Computed values

## ordered CdSn0.5Si0.5As2 (space group I-4)
HSE06 with spin-orbit coupling where it matters, at 300 K results
conduction-band DOS effective mass from HSE06: 0.06 m_e

## ordered In0.2Ga0.8Sb (space group Imm2), temperature: 300
Boltzmann equation in r2SCAN results
directionally averaged lattice thermal conductivity κL at 300 K from the r2SCAN phonon BTE: 16.21 W/(m K)
κ_lat along the lowest-conductivity axis (T = 300 K, BTE, r²SCAN): 14.12 W/(m K)
anisotropy factor κ_lat(max)/κ_lat(min) at T = 300 K from the BTE with the r2SCAN meta-GGA: 1.34
mean relative spectral width of the phonon modes at 300 K from Boltzmann transport theory at the r²SCAN level: 0.57 %
wave-like tunneling fraction of the lattice thermal conductivity at 300 K from the Boltzmann transport equation with r2SCAN: 0.82 %
experiment: In0.2Ga0.8Sb (alloy, F-43m): thermal conductivity 0.068 W/(cm K) (polycrystal, 300 K)

## MgCN2 (space group R-3m)
r2SCAN+rVV10 results
net magnetic moment μ: 0.00 Bohr magnetons per atom

## AlCd2AgS4 (space group I-42m)
r2SCAN+rVV10 results
r2SCAN phonon thermal conductivity in the a direction at 300 K from Boltzmann transport theory: 2.01 W/(m K)
lattice thermal conductivity along the b axis at 300 K (BTE, r2SCAN): 2.01 W/(m K)
r2SCAN BTE lattice thermal conductivity along c at 300 K: 1.89 W/(m K)
phonon mean-free-path at a normalised accumulated thermal conductivity of 0.5 at 300 K (Peierls–Boltzmann equation, r²SCAN): 63.3 nm
direction-averaged phonon thermal conductivity of the isotopically pure crystal at 300 K from the Boltzmann transport equation with r2SCAN: 1.98 W/(m K)
four-phonon (4ph) share of scattering among the phonons responsible for heat transport at 300 K from the Peierls–Boltzmann equation in r2SCAN: 32.2 %

## AgNO3 (space group R3c)
HSE06 results
remark: relaxed again into space group R-3c, with a volume 11% larger than its try's
highest Γ-point phonon frequency without LO–TO splitting (HSE06): 1404 1/cm
integrated molar absorption coefficient of the strongest IR line at the HSE06 level: 2779 km/mol per formula unit
total IR intensity per unit volume (HSE06): 42.46 km/mol per Å³
HSE06-calculated ratio of the strongest infrared line's strength to the summed strength of all lines: 94 %
frequency ω of the mode with the highest IR intensity at the HSE06 level: 1391 1/cm

## FeCo5Ga4 (space group P4/mmm)
r2SCAN+DMFT at 600 K with a fixed double counting, paramagnetic, with an assumed rate for phonons results
ρ(T = 600 K) calculated within DMFT: 114 μΩ-cm
paramagnetic DMFT Seebeck coefficient at 600 K: -20 μV/K

## HfTe2 (space group P-3m1)
vdW-DF3-opt2 results
net magnetic moment μ: 0.00 Bohr magnetons per atom

## LaCoNiAs2 (space group I-4m2)
r2SCAN, quasi-harmonic to first order results
r2SCAN-calculated average linear thermal expansivity at T = 300 K: 11.4 ×10⁻⁶ K⁻¹
average linear thermal expansion coefficient from 300 to 1000 K calculated with r2SCAN: 12.0 ×10⁻⁶ K⁻¹
average Grüneisen parameter at 300 K (r2SCAN): 1.45
(∂P/∂T)_V at 300 K (r2SCAN): 3.25 MPa/K

## Mg2SnGeP4 (space group I-4)
r2SCAN+rVV10 results
r2SCAN phonon thermal conductivity in the a direction at 300 K from Boltzmann transport theory: 16.93 W/(m K)
lattice thermal conductivity along the b axis at 300 K (BTE, r2SCAN): 16.93 W/(m K)
r2SCAN BTE lattice thermal conductivity along c at 300 K: 18.39 W/(m K)
phonon mean-free-path at a normalised accumulated thermal conductivity of 0.5 at 300 K (Peierls–Boltzmann equation, r²SCAN): 204.3 nm
direction-averaged phonon thermal conductivity of the isotopically pure crystal at 300 K from the Boltzmann transport equation with r2SCAN: 18.35 W/(m K)
four-phonon (4ph) share of scattering among the phonons responsible for heat transport at 300 K from the Peierls–Boltzmann equation in r2SCAN: 6.8 %

## PbMoTi2 (space group Fm-3m)
r²SCAN results
net magnetic moment μ: 0.00 Bohr magnetons per atom

## Sn5O6 (space group P2_1/c)
r2SCAN+rVV10 results
formation enthalpy: -1.56 eV atom⁻¹

## Be2CuNi3 (102) surface (space group P4/mmm), nonmagnetic calculation
r2SCAN+rVV10 results
E_vac − EF: 4.85 eV

## AgAl3As2Te2 (space group P-4m2)
a model fitted to full electron-phonon transport (PBEsol, on bands fitted to HSE06's, with spin-orbit coupling) results
maximum n-type power factor (direction-averaged, from a model fitted to full matrix elements): 15 μW/(cm K²)

## CaTiB2O6 (space group R-3)
Boltzmann equation in r2SCAN results
wave-like tunneling fraction of the lattice thermal conductivity at 300 K from the Boltzmann transport equation with r2SCAN: 4.19 %
anisotropy factor κ_lat(max)/κ_lat(min) at T = 300 K from the BTE with the r2SCAN meta-GGA: 1.68
κ_lat along the lowest-conductivity axis (T = 300 K, BTE, r²SCAN): 6.15 W/(m K)
mean relative spectral width of the phonon modes at 300 K from Boltzmann transport theory at the r²SCAN level: 1.49 %
r²SCAN-calculated mean κph at 300 K: 8.93 W/(m K)

## ZnFeRhO4 (space group Imma)
r2SCAN+U results
formation enthalpy: -1.48 eV atom⁻¹

## ordered CdTe0.5Se0.5 (space group R3m)
r2SCAN's bands fitted to HSE06's (with spin-orbit coupling) results
band gap used in the calculation (HSE06 with spin-orbit coupling): 0.75 eV